Computed values

Formula, Space group, Case, expt., Method, Remark, Result
SeO2, Pmc21, +1% biaxial strain in the (010) plane, -, HSE06+D3, -, strain component in the direction normal to (010) -0.565 %
NbCrN, P4/nmm, -0.8% biaxial strain in the (100) plane, -, PET-OMat-S (machine-learned potential), -, total energy per atom referenced to zero strain 1.790 meV per atom; mean biaxial stress (tension positive) -3.405 GPa
Na2TiN2, No. 164, -, -, PET-MAD-S 1.6 (machine-learned potential), -, average volume per atom 16 Å³/atom
BTl3Al3Sb7, No. 160, -, -, HSE06 hybrid DFT, -, calculated bandgap 0.0 eV
MnFeSe2, No. 115, -1.5% strain applied along the [001] axis, -, r2SCAN+D3(BJ), -, net spin moment 1.0 μ_B/atom
C4H6O2Te2, No. 2, -, -, HSE06+D3, -, average volume per atom 14 Å³/atom
C10H6Se2, No. 2, external pressure of 0.5 GPa, -, DFT-LDA, -, calculated direct band gap 2.333 eV
NaAg2InCl6, No. 146, -, -, r2SCAN meta-GGA, -, K0 34 GPa
Sc3Pd, Cmcm, on the lattice of Sc3Ni, -, r2SCAN meta-GGA, -, mean nearest-neighbour (NN) spacing 2.709 angstrom; mean bond length between the Pd site and its 6 nearest neighbours 2.711 angstrom
GeSe2, No. 194, -, -, MS2, -, electronic DOS in a window of about ±0.2 eV centered on the Fermi energy 0.450 states/eV per atom
TiAu4Zn3, No. 123, -, -, SG4, -, electronic DOS in a window of about ±0.4 eV centered on the Fermi energy 0.472 states/eV per atom
V2MoO8, No. 35, -1.5% strain applied along the [100] axis, -, PET-MAD-S 1.6 (machine-learned potential), -, "total energy per atom referenced to zero strain 1.626 meV per atom; σ (uniaxial, tension positive) -2.553 GPa"
rhombohedral LaAlO3, R-3c, -, band gap = 5.6 eV (perovskite), r2SCAN0, -, calculated bandgap 6.6 eV
Ge2S3Te, -, "sheet, -0.8% biaxial strain in its plane", -, DFT-LDA, -, calculated bandgap 0.0 eV
Sb2S3, No. 11, -, -, r2SCAN+D4, -, median energy of optical transitions 3.104 eV
CsKMnCl4Br2, I-4m2, -, -, r2SCAN meta-GGA, -, net spin moment 0.3 μ_B/atom
Ni7Cu2, C2/m, -, -, PBEsol+DMFT, -, calculated bandgap 0.0 eV
NiPtAg4Cu10, No. 6, -3% strain applied along the [001] axis, -, DFT (PBEsol), -, "electronic DOS in a window of about ±0.4 eV centered on the Fermi energy 0.399 states/eV per atom; total energy per atom referenced to zero strain 7.155 meV per atom; σ (uniaxial, tension positive) -5.918 GPa"
Li2AgTaSeS3, P1, -, -, PBE0, -, calculated bandgap 1.3 eV
CoInSn, No. 99, external pressure of 4 GPa, -, LAK, -, electronic DOS in a window of about ±0.2 eV centered on the Fermi energy 0.402 states/eV per atom; spin polarisation of the electronic states near the Fermi level -14.26 %; max. atomic spin moment ms 1.135 μ_B
Zr2Ir3CuSi4, No. 115, -, -, optB86b-vdW, -, formation enthalpy -0.8 eV per atom
ordered InGaS0.5Se2.5, No. 8, -, -, PET-MAD-S 1.6+D3(BJ) (machine-learned potential), -, average volume per atom 24 Å³/atom
SrAg3Al2, P6/mmm, -, -, HSE06 hybrid DFT, -, average volume per atom 21 Å³/atom
W3NP, No. 140, -, -, r2SCAN meta-GGA, -, formation enthalpy 0.0 eV per atom
FeNb2Ga2, No. 127, -, -, PET-OMat-S (machine-learned potential), -, average volume per atom 16 Å³/atom
ordered PtGeTe0.5Se0.5, No. 4, -, -, HSE06 hybrid DFT, -, lattice parameter along the a axis 6.150 angstrom; b lattice parameter 6.154 angstrom; c-axis lattice parameter 6.153 angstrom; volumetric mass density 10.58 g/cm³; mean nearest-neighbour (NN) spacing 2.512 angstrom; conventional unit cell angle β 90.88 °
RbCaClBr2, No. 63, in the unit cell of KCaClBr2, -, PET-MAD-S 1.6 (machine-learned potential), -, Hill-averaged shear modulus GH 13.56 GPa; Young's modulus (Voigt–Reuss–Hill average) 34.93 GPa; Hill-averaged Poisson ratio 0.288; polycrystalline longitudinal elastic wave velocity vl 3.627 km s⁻¹; polycrystalline transverse sound velocity 1.979 km s⁻¹; θD^el 209.7 K
PtNi15, No. 187, -, -, SevenNet-l3i5 (machine-learned potential), -, formation enthalpy 0.0 eV per atom
ordered Sn0.5Ge2Si0.5N4, No. 6, shear strain of +5.4% between the [100] and [010] directions, -, r2SCAN meta-GGA, -, effective mass of electrons 0.26 mₑ
cubic AlAs, -, -, static permittivity = 10.06 (300 K), r2SCAN meta-GGA, -, static εr 10
Mn2VGa3, No. 123, -, -, PET-OMat-S (machine-learned potential), -, average volume per atom 14 Å³/atom
NbZr2N, Immm, -, -, rMS-RPBEl, doubtful: it includes the strain energy of another functional's geometry, formation enthalpy -0.7 eV per atom